Calculated properties

1. fcc Ir [Fm-3m], Ru migration by the vacancy mechanism, path: the lowest for long-range travel, on Ir's site, paired with a vacancy of Ir: RPBE diffusion energy barrier 2.66 eV
2. aqueous Zr–N bond scission via acid hydrolysis with H3O⁺ in a Zr(OH)3-NH2 cluster representing the oxidized surface of zirconium nitride, 3 extra explicit H2O, [etchant] = 1 M, hydrolysis pathway: LC-ωPBE-D3(BJ)/SMD//B3LYP-D4 (remark: this method missed its lab check; the metal has fewer neighbors than in many solids, so may react far more easily than its film; the metal may hold too few waters; ωB97M-V's barriers on metals are below measured ones) effective activation Gibbs energy at 25 °C (maximum rise above the lowest preceding minimum, reactants included) 54.5 kJ mol⁻¹, log10 of the reaction rate per bond in 1/s from the Eyring equation at 25 °C with 1 M etchant 3.2
3. polar orthorhombic (Pca21) ZrO2 with Ni on 6.25% of the cation sites and compensating vacancies on 3.12% of the O sites, stress-free, one quasi-random Zr30Ni2O62 cell, uniform polarization reversal with oxygen crossing the cation planes, through Pbcm: PBEsol (remark: not checked against measurements) energy barrier to polarisation reversal, ΔEb 139.3 meV per formula unit, energy of the switched state relative to the initial state, with the dopant sites unchanged 26.8 meV per formula unit, spontaneous polarisation along c, taken as half the switched charge 70.4 μC/cm²
4. ML NbOCl2 (structure type: NbOI2), at +2% strain along the halogen-bridged axis with the other axis held, in a form with the cell's two metals shifted opposite ways, on the polar form's lattice: LDA (remark: not checked against measurements) relative energy (polar phase set to zero) 1.78 meV per 8-atom cell
5. P42/nmc-phase Hf0.5Zr0.5O2 whose cation sites are 18.8% Yb and whose O sites are 4.69% vacant, the vacancies compensating the dopant, fully relaxed, single Hf13Zr13Yb6O61 SQS: LDA (remark: not checked against measurements; nearer to cubic than to tetragonal; 4f levels left out) calculated band gap (counting any defect levels) 3.88 eV
6. a 3-atom W cluster on TiN(111), with a full layer of O in the places of the next N, and H on one O in three: r2SCAN+rVV10 (remark: an idealized termination; this method missed its lab check; reactions weren't searched for, so a lower one may exist) energy difference E(surface bonds broken) − E(lowest intact form) -3.39 eV
7. 4H-SiC [No. 186], W(Si) defect, 4H polytype, charge +1, spin 1/2, on the quasi-cubic site of Si, about Cs symmetry, nucleus: C with 3 Si at 1.89 to 1.91 Å and 1 W at 2.01 Å, 2.01 Å from the atom with the most spin: HSE06 A(¹³C) principal value (smallest in magnitude) -12.7 MHz, ¹³C hyperfine tensor eigenvalue with the second-largest absolute value -16.8 MHz, largest-magnitude principal value of the ¹³C hyperfine tensor -19.5 MHz, core-polarization contribution to the ¹³C isotropic hyperfine coupling constant 0.96 MHz
8. amorphous Al2O3 with 7.2 OH/nm², reaction O-H* + AlMe3 → O-AlMe2* + CH4 (AlMe3 = trimethylaluminium) at a full inhibitor layer of bis(dimethylamino)dimethylsilane (bound by SiMe2(NMe2)2 + H* → SiC4H12N* + C2H7N; 1.8 per nm²), in-plane cell area 1.11 nm², pressure of the gas 10 Pa: transition-state theory on ωB97M-V//r2SCAN+rVV10 (remark: not checked against measurements; one patch of a glass that a learned potential made; the slab has a lower form; with estimated vibrations) log10 of net reaction events per site per second at 150 °C, disregarding competing reactions -0.8, log10 of net reaction events per site per second at 250 °C, disregarding competing reactions 1.7, log10 of net reaction events per site per second at 350 °C, disregarding competing reactions 1.5
9. Ru (0001), bare, reaction Hf(NMe2)4 → Hf(NMe2)3* + NMe2* (Hf(NMe2)4 = tetrakis(dimethylamido)hafnium) at a full inhibitor layer of benzotriazole (bound by benzotriazole → C6H5N3*; 1.9 per nm²), cell footprint 1.57 nm²: rev-vdW-DF2//r2SCAN+rVV10 (remark: not checked against measurements) E(adsorbed products) − E(separated reactants) -1.19 eV
10. methylated a-SiO2 (SiOCH model) with 2.8 Si-CH3 and 1.4 OH per nm², reaction Ru(tmm)(CO)3 → Ru(tmm)(CO)2* + CO (Ru(tmm)(CO)3 = tricarbonyl(trimethylenemethane)ruthenium) at a full inhibitor layer of pivalic acid (bound by tBuCOOH + OH* → C5H9O2* + H2O; 0.7 per nm²), cell footprint 1.45 nm²: optB88-vdW//r2SCAN+rVV10 (remark: not checked against measurements; a spectator ligand has slipped on or left its metal; from a constrained structure, not a true saddle; one patch of a glass that a learned potential made; the constraint may raise the top; the slab may have a lower form; the true top may be higher) ETS − E(separated reactants) 1.46 eV, barrier height measured from the adsorbed state 2.22 eV, inhibitor-induced shift in transition-state energy (inhibited minus uninhibited surface, each at its best site) 0.51 eV
11. amorphous Si3N4 surface with 4.3 NH2 nm⁻² and 4.3 NH nm⁻², tricarbonyl(cycloheptatriene)molybdenum adsorbed on a full inhibitor layer of butanal (bound by butanal → C4H8O*; 0.9 per nm²), cell footprint 1.16 nm²: transition-state theory on rev-vdW-DF2//r2SCAN+rVV10 (remark: not checked against measurements; one patch of a glass that a learned potential made; the slab has a lower form; with estimated vibrations) Ea(molecular desorption, 250 °C) in the Arrhenius rate law 0.70 eV, log10 k_des (k_des in s⁻¹) for desorption of the intact molecule at 150 °C 9.5, log10 k_des (k_des in s⁻¹) for desorption of the intact molecule at 250 °C 11.2, log10 k_des (k_des in s⁻¹) for desorption of the intact molecule at 350 °C 12.2
12. gas-phase reaction PtCl2(PMe3)2 → PtCl(PMe3)2 + Cl: a collision-limit estimate on ωB97M-V//PBE0-D3(BJ) (remark: not checked against measurements) upper-bound log10 k(p→∞) at 200 °C, with k in s⁻¹ -25.8, upper-bound log10 k(p→∞) at 300 °C, with k in s⁻¹ -18.2, upper-bound log10 k(p→∞) at 400 °C, with k in s⁻¹ -12.9
13. the (21-34) twin boundary in WC-type MoP: r²SCAN (remark: not checked against measurements) work of separation 2.82 J/m2
14. yttrium palladium silicide (YPd2Si) [No. 62], structure relaxed with r2SCAN, axes chosen so that a > b > c: PBEsol specific Sharvin conductance, (001) plane 0.190 ×10¹⁵ S/m², specific Sharvin conductance, (100) plane 0.249 ×10¹⁵ S/m², specific Sharvin conductance, (010) plane 0.336 ×10¹⁵ S/m², specific Sharvin conductance, (110) plane 0.288 ×10¹⁵ S/m², specific Sharvin conductance, (101) plane 0.219 ×10¹⁵ S/m², specific Sharvin conductance, (011) plane 0.252 ×10¹⁵ S/m²
15. BiSbTe3 [No. 10], Hf(Bi) defect, chemically ordered alloy: r2SCAN+rVV10 dNN(Hf–Te) at q = +1 2.91 Å, displacement of Hf from the lattice site in charge state +1 0.22 Å
16. bare, unpassivated amorphous InGaZnO4, C atom (bonded to 2 C and N) of intact adsorbed aniline, adsorbate coverage of 0.86 per nm²: r2SCAN on r2SCAN+rVV10 geometries (remark: one small patch, and a learned potential made the glass) ground-state Bader charge of C 0.14 e, Bader charge on core-ionised C, counting the hole's positive charge -0.88 e, ΔN_Bader of the adsorbate (core-hole state minus ground state, overestimates charge transfer) 0.15
17. native oxide of molybdenum, modeled as amorphous MoO3 with 4.1 OH per nm², reaction O-[C3H9Si]* + HfCl4 → O-HfCl3* + [C3H9Si]Cl at a full inhibitor layer of (dimethylamino)trimethylsilane (bound by SiMe3(NMe2) + H* → SiC3H9* + C2H7N; 2.7 per nm²), in-plane cell area 1.46 nm², pressure of the gas 10 Pa: transition-state theory on rev-vdW-DF2//r2SCAN+rVV10 (remark: not checked against measurements; an unconfirmed saddle; one patch of a glass that a learned potential made; with estimated vibrations) log10 of the first-order rate constant for reaction of the adsorbed species, in s⁻¹, at 250 °C -1.3
18. Mo(111) with adsorbed cyclo-CH(O)CHCHCHCHCH: rev-vdW-DF2 net atoms-in-molecules (AIM) charge of the adsorbate -1.77 e, change in work function due to adsorption of one adsorbate per 1.2 nm² -0.42 eV, largest harmonic frequency of the adsorbed species 3059 cm-1
19. the aqueous reaction H3PO4 + H4O7Si4 (SMILES O[Si]12O[SiH]3O[SiH](O[SiH](O3)O1)O2) → H2O + H5O10PSi4 (SMILES O=P(O)(O)O[Si]12O[SiH]3O[SiH](O[SiH](O3)O1)O2), undissociated molecules at 1 mol/L in pure water, no explicit solvent: PBE0-D3(BJ)/SMD//B3LYP-D4 (remark: checked against only a few measurements) reaction free energy at 25 °C 16.6 kJ mol⁻¹
20. the gas-phase ligand exchange Cu(P(CH3)3)Cp + AlH3 → CuH(P(CH3)3) + AlH2Cp: PW6B95-D3(BJ)//ωB97X-D3(BJ) (remark: not checked against measurements) ΔHr(T = 298 K) 28.3 kJ mol⁻¹
21. non-crystalline In–Ga–Zn oxide with [In]:[Ga]:[Zn] = 2:1:1, O atom (bonded to 1 In and 2 Ga; 3.60 Å from the defect) at an O vacancy holding one H (charge -1; as H on metal; the missing O was bonded to 3 In and 1 Zn; nearest metals Ga at 1.6 Å, In at 1.7 Å, In at 2.4 Å, Zn at 3.0 Å and In at 3.6 Å): LAK on r2SCAN geometries (remark: such values missed their lab check; a learned potential made the glass; metals trap two of the electrons, and in HSE06 such forms are almost never as stable as charge +1) ¹⁷O quadrupole coupling constant (C_Q) 5.60 MHz
22. zirconium oxide (ZrO2) [No. 137], tetragonal structure, in shear on (010) along [100], other stresses relaxed: r²SCAN (remark: on a k-mesh that may miss the band edges) calculated band gap at 0% shear strain 4.59 eV, calculated band gap at 1.4% shear strain 4.57 eV, calculated band gap at 3.5% shear strain 4.52 eV, calculated band gap at 7% shear strain 4.30 eV
23. the aqueous cleavage of the Si-N bond of Si(OH)3-NH2 (a cluster model of silicon nitride) by HF with HCl, 3 further explicit waters, etchant at 1 mol/L, its parts already together, associative path: DLPNO-CCSD(T)/CBS//B3LYP-D4 plus ωB97M-V/SMD solvation (remark: this method missed its lab check; the change with temperature is unreliable; ωB97M-V's Si-N barriers are far below those from measured etch rates) decadic logarithm of the Eyring–Polanyi rate per bond in s⁻¹ at 80 °C with the pre-formed etchant complex at 1 mol dm⁻³ 9.9
24. surface-bound SiBr3N(CH3)2 on silicon-terminated Mo5Si3(110): detailed balance with unit sticking on rev-vdW-DF2 (remark: this method missed its lab check on binding energies) common logarithm of the desorption rate coefficient k_des in s⁻¹ at 200 °C 11.7, common logarithm of the desorption rate coefficient k_des in s⁻¹ at 300 °C 12.8, common logarithm of the desorption rate coefficient k_des in s⁻¹ at 400 °C 13.5
25. Cl-capped (001) face of silicon with 2×1 periodicity, band of the antisymmetric Ge-H stretch of GeH3 bonded to Ge (2 modes per cell) at the reacting site after the step GeH4(g) + Cl* → GeH3* + HCl(g) (at a surface Ge atom next to Si), cell covering 2.4 square nanometres: PBEsol (remark: not checked against measurements; the product may have lower forms) per-cell infrared absorption intensity for light polarized normal to the surface 0.6 km/mol
26. Al7BN8 [No. 8], P(Al) defect, chemically ordered alloy, 4b position with a first shell of 4 N at a mean radius of 1.88 Å, growth most favourable to this defect, μ − μ_element = 0 eV for P and -2.23 eV for Al: r2SCAN with HSE06 band edges (remark: a lower state may be missing; the host itself is unstable; the chemical potentials are unsure; not checked against measurements) defect formation energy of the +2 charge state for EF at the valence band edge -5.30 eV, defect formation energy E^f for a mid-gap Fermi level -0.22 eV
27. amorphous Si42C10O64 cell representing H-free SiOC with 9 at.% C, reaction Si-O + HF → Si-F + H-O of one molecule with one Si-O bond, for one 1.67 Å Si–O bond chosen for its low-energy transition state, attacked Si coordinated by 4 O, leaving O by 2 Si, Si–O–Si angle 133°: r2SCAN+rVV10 (remark: this method missed its lab check on reaction energies; the glass is a bond-switching model) reaction energy relative to the gas-phase molecule and the pristine glass (negative = exothermic) -1.85 eV
28. perovskite (SrTiO3)_8 cell with 1 O missing and Ga occupying 2 of the Ti positions, lowest arrangement found, stress-free, space group Pmm2, pseudocubic axes a ≤ b ≤ c: LDA (remark: not checked against measurements; omits the quantum motion that keeps real SrTiO3 non-polar; includes local shifts around the defects) mean polar off-centring of titanium along the a axis 0.023 Å, avg. Ti polar shift ∥ b 0.000 Å, mean polar off-centring of titanium along the c axis 0.000 Å
29. W (110), bare, reaction Hf(OiPr)4 → C12H27HfO4* + H* (by C-H scission; Hf(OiPr)4 = tetraisopropoxohafnium) at a full inhibitor layer of acetic acid (bound by AcOH → C2H3O2* + ½ H2; 7.4 per nm²), less one molecule per cell,, in-plane cell area 1.48 nm², pressure of the gas 10 Pa: transition-state theory on r2SCAN+rVV10 (remark: not checked against measurements; assumes that the H is carried off; with estimated vibrations) log10 of net reaction events per site per second at 150 °C, disregarding competing reactions -23.9, log10 of net reaction events per site per second at 250 °C, disregarding competing reactions -20.6, log10 of net reaction events per site per second at 350 °C, disregarding competing reactions -18.3
30. non-crystalline In–Ga–Zn oxide with [In]:[Ga]:[Zn] = 4:1:1, In atom (neighbours O at 2.05, 2.10, 2.12, 2.14 and 2.18 Å; nearest metal Zn at 2.99 Å; 2.8 Å from the defect) at interstitial H (charge 0; as H on metal; nearest metals Zn at 2.0 Å, In at 2.2 Å, Zn at 2.6 Å, In at 2.8 Å and In at 3.1 Å): HSE06 on r2SCAN geometries (remark: a learned potential made the glass; the structure isn't a minimum in HSE06; this method's Ga and In couplings were 30 to 70% too small in two measured radicals; the isotropic part lacks core polarization; this form is never the stable one in HSE06) ¹¹⁵In Fermi contact hyperfine coupling -56.0 MHz, ¹¹⁵In hyperfine interaction along the principal axis of weakest coupling -54.0 MHz, principal value of A(¹¹⁵In) with the second-largest magnitude -56.5 MHz, A_max(¹¹⁵In) (hyperfine principal value of largest magnitude) -57.5 MHz
31. gas-phase formation of SiH(CH3)3 and AlH2Cl from SiCl(CH3)3 and AlH3 via ligand exchange: transition-state theory with Eckart tunneling on ωB97M-V//ωB97X-D3(BJ) (remark: not checked against measurements) decadic logarithm of the fraction of reactive collisions in the infinite-pressure limit at 100 °C -6.3, decadic logarithm of the fraction of reactive collisions in the infinite-pressure limit at 200 °C -6.0, decadic logarithm of the fraction of reactive collisions in the infinite-pressure limit at 300 °C -5.7, decadic logarithm of the fraction of reactive collisions in the infinite-pressure limit at 400 °C -5.5
32. a-In-Ga-Zn-O (In:Ga:Zn = 1:3:2) containing an O_i defect, at a site where it rests at charge 0 as a peroxide ion, with O bonded to Ga at 1.87 Å, Zn at 2.13 Å, In at 2.46 Å, and O bonded to In at 2.18 Å, In at 2.26 Å: HISS (remark: a learned potential made the glass; not checked against measurements, and a related check on crystals missed; a single hole may be bound too weakly; one site in one model) (0/-) thermodynamic transition level below the conduction band edge 1.18 eV, (-/2-) thermodynamic transition level below the conduction band edge 2.09 eV, (0/-) thermodynamic transition level above the valence band edge 2.57 eV, (-/2-) thermodynamic transition level above the valence band edge 1.66 eV